DFT results

Within ωB97M-V//ωB97X-D3(BJ), gaseous BF2(OH) (name: difluoro(hydroxy)borane) is found to have a change in the cation's energy on relaxing from the neutral's geometry of -0.89 eV. The reaction [C2H3O2]* + Mo(PhEt)2 → [C2H3O2]Mo(PhEt)* + PhEt (Mo(PhEt)2 = bis(ethylbenzene)molybdenum) at a full inhibitor layer of acetic acid (bound by AcOH + OH* → C2H3O2* + H2O; 3.4 per nm²) on amorphous SiO₂ with 4.1 OH/nm² (supercell area 1.45 nm², p_gas = 10 Pa) was studied in transition-state theory on rev-vdW-DF2//r2SCAN+rVV10 (remark: not checked against measurements; from a constrained structure, not a true saddle; one patch of a glass that a learned potential made; the slab has a lower form; with estimated vibrations), where its Arrhenius activation energy of the reaction from the adsorbed state (250 °C) equals 2.05 eV, its log10 of the rate constant of the reaction from the adsorbed state in s⁻¹ (250 °C) equals -7.0, its log10 of the reverse rate constant in s⁻¹ (250 °C) equals 3.9 and its log10 of the reaction probability per collision (250 °C) equals -21.2. An O atom (bonded to 2 In and 1 Ga; 2.99 Å from the defect) at an O vacancy holding one H (charge +1; as H on metal; the missing O was bonded to 2 In and 1 Ga; nearest metals In at 1.8 Å, In at 2.0 Å, Ga at 2.8 Å, In at 3.6 Å and Ga at 3.7 Å) in amorphous In-Ga-O with In:Ga = 1:1 was studied in DFT-r2SCAN (remark: not checked against measurements; a learned potential made the glass; includes a lasting rearrangement of the glass; without the cell's charged background, about 0.2 eV higher per unit of positive charge; with the core hole its sign may differ), where its initial-state O 1s binding-energy shift (relative to its element's mean in the defect-free film) equals 0.03 eV and its initial-state O 1s binding-energy shift (relative to the same atom without the defect) equals -0.08 eV. Within r2SCAN+rVV10//rev-vdW-DF2, splitting of chemisorbed MoF₅ into adsorbed MoF₄ and a fluorine adatom on Si-terminated Mo₃Si(110) (remark: the same calculation in rev-vdW-DF2 missed its lab check; further bonds break past the saddle) is found to have an activation barrier from the adsorbed reactant of 0.23 eV and an energy of the transition state relative to the gas-phase reactant of -2.90 eV. an O vacancy in amorphous In-Ga-Zn oxide (In:Ga:Zn = 2:1:2) was studied in HSE06 (relaxed in HSE06) (remark: a learned potential made the glass; not checked against measurements), where its standard deviation over samples of the long-range migration barrier from the deepest site (charge +2) equals 0.13 eV. Tc on Si's site in diamond cubic Si (space group Fd-3m) (charge 0, spin 1/2, about D2d symmetry, nucleus: Si with 4 Si at 2.36 Å, 5.93 Å from the atom with the most spin, mean of 4 alike) was studied in PBEsol on HSE06 geometries (remark: another electronic state than HSE06's; not a gapped ground state in this method), where its net spin on the atom (in its Voronoi cell) equals 0.004 electrons. A carbon self-interstitial paired with oxygen in an interstitial position in 4H-carborundum (4H polytype, charge -1, spin 1/2, about Cs symmetry, nucleus: C with 4 Si at 1.83 to 1.94 Å, 3.13 Å from the atom with the most spin, mean of 2 alike) was studied in r2SCAN on HSE06 geometries, where its net spin on the atom (in its Voronoi cell) equals 0.024 electrons. Within ωB97M-V/SMD//B3LYP-D4, the aqueous cleavage of the Si-O bond of Si(OH)2-O in the ring Si(OH)2O(SiH2O)2 (a cluster model of strained SiO2) by HF with H3O⁺ (3 further explicit waters, etchant at 1 mol/L, its parts already together, associative path) (remark: this method missed its lab check; in ωB97M-V/SMD it lies below a neighboring minimum, so is no barrier from that side) is found to have a Gibbs energy of the third transition state relative to the separated reactants (Si-O breaks, 25 °C) of 38.2 kJ/mol.